First-principles data

When the reaction NH2N* → NH2* + N* on Rh(111) is calculated with optB88-vdW//rev-vdW-DF2 (remark: the same calculation in rev-vdW-DF2 missed its lab check), the activation barrier from the adsorbed reactant is 0.77 eV.
When a Zn atom (bonded to 4 O at 1.88 to 2.43 Å) in low-density amorphous InGaZnO4 (5.24 g/cm³) (defect-free quenched configuration #3) is calculated with r2SCAN meta-GGA (remark: such values missed their lab check; a learned potential made the glass), the quadrupole coupling C_Q of ⁶⁷Zn is 41.4 MHz and the field-gradient asymmetry η is 0.41.
When the dissociation of adsorbed SiH2Cl2 into adsorbed SiH2Cl and Cl on W(110) is calculated with RPBE//rev-vdW-DF2 (remark: it probably has a faster way to split), the activation barrier from the adsorbed reactant is 0.04 eV and the energy of the transition state relative to the gas-phase reactant is -1.79 eV.
We ran HSE06 + transition-state theory with a kT/h prefactor on a near-interface N dangling bond back-bonded to two Si for Si3N4 on polar Al0.25Ga0.75N faces (1.8 Å into the amorphous Si3N4 from interface 2, the N face, (000-1), of Al0.25Ga0.75N against Si3N4, total charge 0, reaction: among the atoms of N• + H2, a step that breaks N-H and N-H and forms N-Si, N-H and Si-H) (remark: one path at one site in one model; a more direct path may be much lower; the dangling bond's spin starts on another atom; more than one step, with one saddle converged; the products have a lower arrangement; not checked against measurements) and found that its log10 of the zero-point-corrected reverse rate per second (at 125 °C) is 10.3 and its log10 of the zero-point-corrected reverse rate per second (at 400 °C) is 11.6.
When fcc Ir Σ5 (210)[001] symmetric tilt grain boundary with O segregant (interstitial, 6.05 solute atoms/nm²) is calculated with r2SCAN meta-GGA (remark: the solute changed the boundary's structure), the shortest O-Ir distance is 1.96 Å, the Bader charge of the O solute is -0.89 e and the expansion normal to the boundary, relative to the clean one is 0.36 Å.
When Ga_Zr in HZO (P-1, #2) (atomically ordered alloy) is calculated with DD-RSH-CAM, the distance from the Ga atom to its nearest neighbour, O (charge -3) is 2.08 Å and the displacement of the Ga atom from the lattice site (charge -3) is 0.18 Å.
When (benzene)(1,3-cyclohexadiene)ruthenium adsorbed on pristine (100) surface of TiN (A = 1.16 nm² per cell) is calculated with r²SCAN+rVV10 (remark: the adsorbed molecule has a nearly broken bond), the change in the cell's dipole moment on adsorption (positive if its positive end points outward) is -0.18 e Å, the change in work function on adsorption is 0.27 eV, the zero-point correction to the adsorption energy is -0.04 eV and the harmonic entropy of adsorption (250 °C, 1 bar) is -203 J/(mol K).
When monolayer 1T-ZrSe2 (free-standing) containing O2_Se is calculated with r²SCAN+rVV10 + spin-orbit coupling (remark: depends on the cell's size; the same atoms are lower as another defect; one charge is never the lowest in HSE06 (negative U); such values missed their lab check), the transition level above valence band (0/-1) is 0.22 eV, the transition level below conduction band (0/-1) is 0.47 eV and the transition level relative to the vacuum level (0/-1) is -5.61 eV.
We ran harmonic transition-state theory on optB88-vdW//rev-vdW-DF2 on SiHN(CH3)2 dissociation into N(CH3)2 and SiH on the Si-terminated (011) surface of PtSi (lattice axes b < a < c) (remark: the same calculation in rev-vdW-DF2 missed its lab check on barriers) and found that its log10 of the forward rate constant in s⁻¹ (200 °C) is 8.1, its log10 of the forward rate constant in s⁻¹ (300 °C) is 9.0, its log10 of the forward rate constant in s⁻¹ (400 °C) is 9.6 and its log10 of the backward rate constant in s⁻¹ (300 °C, per site at unit coverages) is 7.5.
We ran transition-state theory on r²SCAN-D4//PBE0-D3(BJ) with Lindemann falloff on the gas-phase reaction Al(iPr-amd)(CH3)2 → Al(CH3CH(CH3)NC(CH2)NCH(CH3)CH3)(CH3) + CH4 (iPr-amd: N,N'-diisopropylacetamidinate) (remark: the same calculation in ωB97M-V missed its lab check on main-group rates) and found that its log10 of the rate constant in s⁻¹ (300 °C, in 100 Pa of N2) is -10.3.
We ran r²SCAN on r²SCAN+rVV10 geometries on a Mo atom (bonded to 6 F, and to 2 O of the surface) of intact adsorbed MoF6 on HfO2(-111) (monoclinic, hydroxylated, 2.3 terminal OH nm⁻² + 2.3 bridging OH nm⁻²) (θ = 0.76 nm⁻²) (remark: partly dissociated, with a bond stretched by over 18%; less sure, as electrons probably drifted into a level that the hole pulls down) and found that its Bader charge of Mo (with the core hole, counting its charge) is 2.71 e and its adsorbate's gain of Bader electrons with the core hole (which overstates the charge transfer) is 0.77.
When GaAs (F-43m) with Zn on 3.7% of the Ga sites (8.1×10²⁰ cm⁻³) (periodic array of neutral dopants, at the undoped r2SCAN lattice, no spin-orbit coupling) is calculated with HSE06 on r²SCAN geometries (remark: not checked against measurements), the energy of the conduction valley at L relative to the band edge (undoped host) is 0.405 eV and the change on doping in the energy of the conduction valley at L relative to the band edge is 0.004 eV.